First-principles data

Task: estimate the HSE06-D3(BJ)//r²SCAN+rVV10 result for the etch step (*Si)3SiBr + H2O(g) → (*Si)2SiBr(OH) + *SiH (H2O breaking the Si-Si back bond) on Si(111), with one Br on each top Si atom (1.15 nm² cell) (remark: not checked against measurements).
Answer: adsorption energy of the pre-reaction complex (negative if exothermic) -0.15 eV

Q: What does ωB97M-V//r²SCAN+rVV10 give for the reaction S-H* + SiH3(NiPr2) → S-SiH3* + HNiPr2 (first ligand exchange) on Ge(100) (2×1) dimer surface, one SH and one H per dimer, SH on the same-side atom of successive dimers (1.28 nm² supercell) (remark: not checked against measurements)?
A: The precursor-state adsorption energy before reaction (negative = bound) is -0.64 eV, the ΔE_rxn from the separated reactants to the separated products is -0.54 eV, the reaction energy excluding product desorption (separated reactants to adsorbed products) is -1.07 eV and the desorption energy of the volatile product is 0.53 eV.

Q: What does HSE06-D3(BJ)//r²SCAN+rVV10 give for the reaction O-SiH2(NMe2)* + O3 → O-SiH(NMe2)(OOOH)* (oxidant's insertion; following O-H* + SiH2(NMe2)2 → O-SiH2(NMe2)* + HNMe2; the grafted Si is bonded to one O of the surface) on low-cristobalite SiO2(101) with 4.9 single silanol groups per square nanometre (1.63 nm² supercell) (remark: not checked against measurements)?
A: The precursor-state adsorption energy before reaction (negative = bound) is -0.17 eV and the reaction energy from separated reactants to product is -3.73 eV.

Q: What does r²SCAN+rVV10 give for the reaction N-H* + GeF4 → N-GeF3* + HF (first ligand exchange) on β-Si3N4(0001) with 6.0 NH2 and 6.0 NH per nm² (1.50 nm² cell) (remark: not checked against measurements)?
A: The energy of adsorption of the unreacted species (exothermic taken as negative) is -1.58 eV, the ΔE_rxn (separated reactants → separated products) is -0.37 eV, the energy change on going from infinitely separated reactants to surface-bound products, before any desorb is -0.72 eV and the energy of desorption of the volatile reaction product is 0.35 eV.

Q: What does HSE06-D3(BJ)//r²SCAN+rVV10 give for the reaction O-H* + TaCl5 → O-TaCl4* + HCl (first ligand exchange) on hydroxylated hexagonal-phase La2O3 (0001) (OH coverage = 10.0 nm⁻²) (1.20 nm² supercell) (remark: not checked against measurements; other bonds change too)?
A: The precursor-state adsorption energy before reaction (negative = bound) is -4.46 eV.

Q: What does rev-vdW-DF2//r²SCAN+rVV10 give for the reaction Ti(OiPr)4 → Ti(OiPr)3* + OiPr* (dissociative adsorption) on bare monoclinic HfO2(-111) (1.31 nm² supercell) (remark: not checked against measurements)?
A: The precursor-state adsorption energy before reaction (negative = bound) is -3.31 eV, the reaction energy from separated reactants to product is -3.22 eV and the ΔE_rxn from the separated reactants to the product, at the most favourable site found is -3.26 eV.

Task: estimate the HSE06-D3(BJ)//r²SCAN+rVV10 result for the ligand transfer F* + AlCl(CH3)2 → CH3* + AlFCl(CH3), which hands CH3 to a top Al atom (originally bonded to 3 O and 3 F; already with 2 CH3 in place of as many F) on fluorinated α-Al2O3 (0001) surface with an F coverage of 15.3 nm⁻² (1.37 nm² supercell) (remark: not checked against measurements).
Answer: adsorption energy of the unreacted molecule (negative = exothermic) -0.58 eV